{"compound": "LaPt4Au", "space_group": "F-43m", "method": "r²SCAN", "interband ε2 (3 eV)": 18, "interband ε2 (5 eV)": 8.9}
{"compound": "La3Rh8Pd", "space_group": "R-3m", "method": "r²SCAN", "interband ε2 (3 eV)": 16, "interband ε2 (5 eV)": 8.4}
{"compound": "Mg2Au4AlSn", "space_group": "R-3m", "method": "r²SCAN", "interband ε2 (0.5 eV)": 104, "interband ε2 (0.75 eV)": 76, "interband ε2 (1 eV)": 50, "interband ε2 (1.25 eV)": 55, "interband ε2 (1.5 eV)": 43, "interband ε2 (2 eV)": 21}
{"compound": "La2AgAl6Si4", "space_group": "R-3m", "method": "r²SCAN", "interband ε2 (3 eV)": 19, "interband ε2 (5 eV)": 8.0}
{"compound": "TaVCr4", "space_group": "F-43m", "method": "r²SCAN", "interband ε2 (3 eV)": 27, "interband ε2 (5 eV)": 13}
{"compound": "LaZrAl4", "space_group": "F-43m", "method": "r²SCAN", "interband ε2 (0.5 eV)": 64, "interband ε2 (0.75 eV)": 39, "interband ε2 (1 eV)": 32, "interband ε2 (1.25 eV)": 34, "interband ε2 (1.5 eV)": 40, "interband ε2 (2 eV)": 33}
{"compound": "La3MgPt8", "space_group": "R3m", "method": "r²SCAN", "interband ε2 (0.5 eV)": 72, "interband ε2 (0.75 eV)": 49, "interband ε2 (1 eV)": 40, "interband ε2 (1.25 eV)": 33, "interband ε2 (1.5 eV)": 28, "interband ε2 (2 eV)": 20}
{"compound": "ScFe2B2", "space_group": "I4/mmm", "method": "r²SCAN", "interband ε2 (0.5 eV)": 41, "interband ε2 (0.75 eV)": 43, "interband ε2 (1 eV)": 32, "interband ε2 (1.25 eV)": 30, "interband ε2 (1.5 eV)": 25, "interband ε2 (2 eV)": 24}